Q: What does r2SCAN+U give for BaMnFe3ScO8 (P3)?
A: The incompressibility is 136 GPa.

Task: estimate the r2SCAN+rVV10 result for Y2GeS (I41/amd).
Answer: incompressibility 81 GPa

Q: What does r2SCAN+U+rVV10 give for MoF4 (I4/m)?
A: The incompressibility is 44 GPa.

Task: estimate the r2SCAN+U result for CoHfO3 (P63cm).
Answer: incompressibility 187 GPa

Q: What does r²SCAN give for K4(SeS)(CO3) (P3m1)?
A: The incompressibility is 21 GPa.

Task: estimate the r²SCAN result for ordered Ta0.25Nb0.75N (P63/mmc).
Answer: incompressibility 341 GPa

Q: What does r2SCAN+rVV10 give for CaAgBi (F-43m)?
A: The incompressibility is 52 GPa.

Task: estimate the r2SCAN+rVV10 result for LaAsS (Pnma).
Answer: incompressibility 75 GPa